Simulation summary

crystal	symmetry	system	theory	remark	result
wurtzite GaN	P63mc	Mn on Ga's site, charge +1, spin 3/2, about Cs symmetry, nucleus: Ga with 4 N at 1.93 to 2.01 Å, 3.21 Å from the atom with the most spin	HSE	-	quadrupole coupling eQVzz/h of ⁶⁹Ga 19.0 MHz; field-gradient asymmetry η 0.31; net spin on the atom (in its Voronoi cell) 0.007 electrons; net s spin on the atom (in its PAW sphere) 0.003 electrons; net p spin on the atom (in its PAW sphere) 0.005 electrons
monoclinic hafnium(IV) oxide	P2_1/c, no. 14	substitutional silicon on the hafnium site neighboring a vacancy on the oxygen sublattice, on the O site with 3 Hf neighbours at a mean 2.08 Å, net spin 1 μB at charge +1 and 0 μB at charge 0, in a metastable form at charge +1	HISS	one charge is never the lowest (negative U); such values missed their lab check	emission width at 0 K (electron capture at charge +1) 0.56 eV
disilicon dinitride oxide	Cmc2_1, no. 36	substitutional germanium on the silicon site, net spin 1 μB at charge -1 and 0 μB at charge -2	HSE	one charge is never the lowest (negative U); it has rearranged away from the named sites; the same atoms are lower as another defect	mass-weighted displacement ΔQ between the charge states (-1/-2) 10.41 amu^½ Å; largest displacement of an atom between the charge states (-1/-2) 1.14 Å
zinc blende SiGe	-	substitutional tin on the germanium site neighboring a vacancy on the silicon sublattice, an ordered alloy, charge 0, spin 1, about C3v symmetry, nucleus: Si with 4 Ge at 2.40 Å, 6.09 Å from the atom with the most spin, mean of 6 alike	DD-PBE0 on HSE06 geometries	the ground state is unsure; probably depends on the cell's size; the isotropic part lacks core polarization	isotropic ²⁹Si hyperfine coupling a -2.48 MHz; axial ²⁹Si hyperfine coupling b (A∥ = a + 2b) -0.92 MHz
reaction ZrHBr3* + H* → ZrBr3* + H2* on Al-terminated D023-ZrAl3(110)	-	-	harmonic transition-state theory on RPBE//rev-vdW-DF2	only an estimate, as no saddle converged	log10 of the forward rate constant in s⁻¹ (200 °C, per site at unit coverages) -2.1; log10 of the forward rate constant in s⁻¹ (300 °C, per site at unit coverages) 0.6; log10 of the forward rate constant in s⁻¹ (400 °C, per site at unit coverages) 2.5; log10 of the backward rate constant in s⁻¹ (300 °C, per site at unit coverages) 4.4
amorphous In-Ga mixed oxide with a molar In-to-Ga ratio of 1:2	-	O atom (bonded to 3 In and 1 Ga at 1.89 to 2.23 Å), defect-free, quenched sample 6	HSE06 on r2SCAN geometries	such values missed their lab check; a learned potential made the glass	quadrupole coupling C_Q of ¹⁷O 1.47 MHz
bare Cu(110)	-	ordered monolayer of the amine C8H19N (R-NH2 → RNH2*, R = octyl), 3.72 molecules per nm², 1 per cell	optB88-vdW on rev-vdW-DF2 geometries	not checked against measurements; a thicker slab binds a little more weakly	reaction energy per molecule (from the uncoated surface and the gas, negative if favourable) -1.73 eV
amorphous In-Ga-Zn oxide (In:Ga:Zn = 3:1:1)	-	O atom (neighbours In at 2.12 Å (which has 5 O), In at 2.21 Å (4 O), In at 2.23 Å (6 O), In at 2.24 Å (6 O); 2.43 Å from the defect) at an O vacancy with one H 3.0 Å away (charge 0; as H on metal; the missing O was bonded to 2 In, 1 Ga and 1 Zn; the metals nearest to the vacant site are In at 2.0 Å, In at 2.1 Å, In at 2.5 Å, Zn at 2.6 Å and Ga at 3.2 Å)	LAK on r2SCAN geometries	a learned potential made the glass; this form is never the stable one in HSE06	net s spin on the atom (in its PAW sphere) 0.007 electrons; net p spin on the atom (in its PAW sphere) 0.072 electrons
HfZrO4	Pc	Si on Hf's site next to Sr on Hf's site, polar orthorhombic phase, Hf and Zr in alternate (001) planes, charge -1, spin 1/2, about C1 symmetry, nucleus: Zr with 7 O at 2.05 to 2.27 Å, 2.27 Å from the atom with the most spin	HSE	this charge is never the stable one	quadrupole coupling eQVzz/h of ⁹¹Zr -44.3 MHz; field-gradient asymmetry η 0.13; net spin on the atom (in its Voronoi cell) -0.012 electrons; net s spin on the atom (in its PAW sphere) -0.002 electrons; net p spin on the atom (in its PAW sphere) -0.001 electrons; net d spin on the atom (in its PAW sphere) -0.008 electrons
monoclinic zirconium(IV) oxide	P2_1/c, no. 14	substitutional osmium on the zirconium site, charge -2	r²SCAN	such values missed their lab check	initial-state O 1s binding-energy shift from the perfect crystal (one atom 2.9 Å from the defect's centre) -0.90 eV; initial-state O 1s binding-energy shift from the perfect crystal (one atom 3.4 Å from the defect's centre) -0.29 eV; initial-state O 1s binding-energy shift from the perfect crystal (one atom 3.7 Å from the defect's centre) -0.30 eV; initial-state O 1s binding-energy shift from the perfect crystal (one atom 4.3 Å from the defect's centre) -0.48 eV; initial-state O 1s binding-energy shift from the perfect crystal (one atom 4.6 Å from the defect's centre) -0.46 eV
aluminium nitride	P6_3mc, no. 186	cleavage along a (10-10) plane doped with S at N sites, wurtzite structure, 1.62 S per nm² or 1 per 4 primitive cells of the plane, neutral cell, cut between atomic planes 1.79 Å apart, with Al and N outermost on both sides	r2SCAN+rVV10 on r2SCAN geometries	not checked against measurements	change in the rigid work of separation per S atom (from the pure crystal's) -3.64 eV; peak traction (in rigid separation, estimated at r2SCAN's peak opening) 41.1 GPa; relative change in the peak traction (from the pure crystal's, estimated at r2SCAN's peak opening) -9.3 %
interstitial H near the interface of pseudomorphic In0.5Ga0.5As on InP(001)	-	3.1 Å into the In0.5Ga0.5As from interface 1, bonded to 1 As at charge +1, bonded to 1 Ga at charge -1	HSE	one site in one model	net spin moment (charge state 0) 1 μB; length of the H atom's shortest bond, to As (charge state 0) 1.701 Å; intrinsic atomic orbital (IAO) charge of the H atom (charge state 0) -0.06 e; largest Hirshfeld spin of one atom, on As (charge state 0) 0.30 μB
α-cristobalite SiO2(101) with 4.9 single silanols per nm²	-	O atom (in H3O2Si; bonded to H and O; accepting an H bond from O, donating an H bond to O) of the adsorbed product of the step O-SiH3* + H2O2 → O-SiH2(OOH)* + H2 (earlier: SiH3(NiPr2) binds at O-H and loses NiPr2 as HNiPr2), coverage 0.61 per nm²	r2SCAN on r2SCAN+rVV10 geometries	the product may have lower forms; less sure, as electrons probably drifted into a level that the hole pulls down	Bader charge of O (with the core hole, counting its charge) -0.41 e; adsorbate's gain of Bader electrons with the core hole (which overstates the charge transfer) 0.13
W substituting for Ti at the coincidence interface of C54 TiSi2(001) with bcc Ta(110)	-	one solute atom per 1.18 nm², matched at 6:15 surface cells, rotated by 10.7°, Ta strained by 1.6% and 0.2%, with a the shortest axis and c the longest	r²SCAN	this method missed its lab check; an idealized interface, with no sites tried inside the Ta; the conductor would break within itself first	Rice-Wang change in the work of separation per solute atom (negative if embrittling) (solute on the TiSi2 fracture surface) 0.13 eV; change in the work of separation per area (solute on the TiSi2 fracture surface) 0.02 J/m²
Ti-doped β-Ga2O3 (C2/m, 1.67% of Ga sites substituted, 6.3×10²⁰ cm⁻³)	-	periodic array of neutral dopants, site beside 6 O, at the undoped r2SCAN lattice, no spin-orbit coupling	LAK on r2SCAN geometries	not checked against measurements; dopant states pin the Fermi level, so the carrier count is an estimate	dopant scattering potential for electrons (rms matrix element times cell volume, between states 0.56 Å⁻¹ apart and 0.92 eV from the band edge) 37 eV Å³
gaseous InC8H18NO in the saturated vapor over solid In2(C6H12NO)2(Me)4 (C6H12NO has SMILES CC([O-])=NC(C)(C)C)	-	molecular crystal, space group P-1, hypothetical packing copied from the Al analogue	PBE0-D4//rev-vdW-DF2	the same calculation in rev-vdW-DF2 missed its lab check on differences between like compounds; melting and decomposition are ignored; this method overstates metal-organics' vapor pressures, on average over tenfold	mole fraction (at the temperature where the vapor pressure is 1 Torr) 0.37
Si vacancy holding 2 added H near the interface of SiO2 on Si0.75Ge0.25(001) with the in-plane lattice of Si	-	3.5 Å into the Si0.75Ge0.25 from interface 1	HSE	one site in one model; a nearby site is lower; a lower state of another sort isn't counted; includes a wider rearrangement of the stack; not checked against measurements	binding energy (positive if bound) relative to 2 free H atoms (charge 0 before and after) 6.13 eV; binding energy (positive if bound) relative to 2 free H atoms (charge -1 before and after) 5.91 eV; binding energy (positive if bound) relative to 2 free H atoms (Fermi level at the VBM of Si0.75Ge0.25) 6.13 eV; binding energy (positive if bound) relative to 2 free H atoms (Fermi level at mid-gap of Si0.75Ge0.25) 6.10 eV
adsorbed CH2C(CH2)NH on Hf/N-terminated HfN(100)	-	-	rev-vdW-DF2	this method missed its lab check	formation energy (against CH4(g), NH3(g) and H2(g)) 1.55 eV
molybdenum	Im-3m, no. 229	kink in a ledge lying along [-111] on the (211) surface plane, unreconstructed, from the vicinal (15 5 8) surface with kinks 8.1 Å apart and terraces 10.6 Å wide, mean over the Mo atoms with 10 neighbours within 3.25 Å	GGA-PBEsol	-	outward displacement from the bulk site (normal to the vicinal surface) -0.09 Å; mean change in its bond lengths from the bulk -1.8 %; centre of its occupied d states (relative to the Fermi level) -2.40 eV
α-Ga2O3 (R-3c) with Nb on 6.25% of the Ga sites (2.6×10²¹ cm⁻³)	-	periodic array of neutral dopants, at the undoped r2SCAN lattice, no spin-orbit coupling	HSE06 on r2SCAN geometries	not checked against measurements	shift of the valence band edge on doping (aligned at the host's cores) -0.082 eV; spectral weight kept by the valence band edge 94 %; share of the valence band edge on Nb 0.2 %; spin splitting of the valence band edge (minority minus majority) 0.017 eV; shift of the conduction band edge on doping (aligned at the host's cores) 0.220 eV; spectral weight kept by the conduction band edge 93 %
SiH2(NEt2)2 adsorbed on 4H-SiC(0001), with one H on each top Si atom	-	coverage 0.64 per nm², intact	r2SCAN+rVV10	-	net Bader charge on the adsorbate -0.01 e; vacuum level shift on adsorption -0.09 eV
gas-phase ligand-exchange reaction TaH2Br3 + AlH3 → TaH3Br2 + AlH2Br	-	-	r2SCAN-D4//ωB97X-D3(BJ)	not checked against measurements	transition-state enthalpy at 298 K (relative to the separated reactants, singlet path, step 1 of 2) -114.8 kJ/mol
one Co adatom on adsorbate-free wurtzite ZnO(10-10)	-	-	r2SCAN+rVV10	functionals disagree on its spin	distance to the nearest O atom (at the easiest hop's saddle) 2.05 Å; height above the clean surface's outermost atom (at the easiest hop's saddle) 1.05 Å; Bader charge (at the easiest hop's saddle) 0.51 e; magnitude of its Hirshfeld spin moment (at the easiest hop's saddle) 2.57 μB
Nb3Al	Pm-3n	free-standing 0.49 nm thick (111) film, 7 atomic layers, both faces Al-terminated, 300 K, current along [10-1]	r²SCAN	not checked against measurements	ballistic conductance per width (Fermi level shifted by -0.2 eV) 4.27 G₀/nm; ballistic conductance per width (Fermi level shifted by -0.1 eV) 3.87 G₀/nm; ballistic conductance per width (Fermi level shifted by +0.1 eV) 2.04 G₀/nm; ballistic conductance per width (Fermi level shifted by +0.2 eV) 2.36 G₀/nm
GaEt3 adsorbed on Ge(100)-(2×1), with one Cl on each dimer atom	-	coverage 0.78 per nm², reacted: split into GaC4H10Cl (with Cl from the surface, on Cl) and C2H5 (on Ge), 1 Ga-C bond opened	HSE06-D3//r2SCAN+rVV10	not checked against measurements; other products may be lower	reactive adsorption energy from the gas (negative if exothermic) -1.76 eV
fluorinated α-Al2O3(0001) with 10.2×10¹⁴ F/cm²	-	reaction Al(CF3COO)2* + F* → Al vacancy + AlF(CF3COO)2(g) at a top Al atom (originally bonded to 3 F and 3 O), in a rebuilt form of the surface, 1.37 nm² cell	rev-vdW-DF2//r2SCAN+rVV10	not checked against measurements; the surface has many rebuilt forms, and lower ones may exist	desorption energy of the etch product 5.18 eV
diamond cubic elemental silicon	-	silicon self-interstitial, net spin 0 μB at charge +2 and 1 μB at charge +1	DD-r2SCAN	one charge is never the lowest (negative U); from an extrapolated curve; such values missed their lab check	relaxation energy (charge +1, from the geometry of charge +2) 0.24 eV; Huang Rhys factor (charge +1, from the geometry of charge +2) 13
La-doped antipolar orthorhombic Pbca ZrO2 with 12.5% La on the cation sites and 3.12% charge-compensating O vacancies on the O sites	-	clamped to the polar phase's (111) plane at 0% biaxial strain, in its own lowest orientation, one quasi-random Zr28La4O62 cell	r2SCAN+rVV10	not checked against measurements; the polar phase is strongly distorted	energy relative to the polar Pca21 film 0.5 meV per formula unit
the aqueous cleavage of the Si-H bond of Si(SiH3)3-H (a cluster model of silicon) by water	-	2 further explicit waters, in pure water, direct path with no adduct	r2SCAN-D4/SMD//B3LYP-D4	this method missed its lab check	Gibbs energy of the reactant complex relative to the separated reactants (25 °C) 24.3 kJ/mol; Gibbs energy of the transition state relative to the separated reactants (Si-O forms, Si-H breaks and 3 H transfers, 25 °C) 131.6 kJ/mol; Gibbs energy of the product complex relative to the separated reactants (25 °C) -24.8 kJ/mol
(0001)-oriented beta-Si3N4 with surface concentrations of 6.0 NH2/nm2 and 6.0 NH/nm2	-	reaction N-H* + Ti(OMe)4 → N-Ti(OMe)3* + MeOH (first ligand exchange), 1.50 nm² cell	RPBE//r2SCAN+rVV10	r2SCAN+rVV10 missed its lab check on barriers	activation barrier (from the adsorbed state) 0.61 eV; transition-state energy (relative to the separated reactants) 1.35 eV; reverse barrier (from the adsorbed products) 0.41 eV; overall barrier (largest rise from any state to a later one, desorption included) 1.35 eV
Sr,W co-doped antipolar orthorhombic Pbca ZrO2 with 6.25% Sr and 6.25% W on the cation sites	-	stress-free, one quasi-random Zr28Sr2W2O64 cell	DFT-LDA	not checked against measurements	energy relative to the polar Pca21 phase -13.1 meV per formula unit
cadmium(II) telluride	F-43m, no. 216	interstitial Ag at the Te core of the Frank partial of interstitial type, Burgers vector 1/3⟨111⟩, line along ⟨110⟩, fault plane (111), lowest core structure found, one defect per 18.5 Å of line	r²SCAN	-	distance from Ag to its nearest atom (at the core, charge +1) 2.70 Å; Löwdin charge of Ag (at the core, charge +1) 0.48 e; distance of its best site from the core's centre (charge +1) 1.8 Å; excess Voronoi volume of its best site in the clean core (charge +1) 6.9 %